Computed values

O1-NiO2 (space group P-3m1) by PET-OMAD-S+D3(BJ) (machine-learned potential) -> volume per atom 9.8 Å3/atom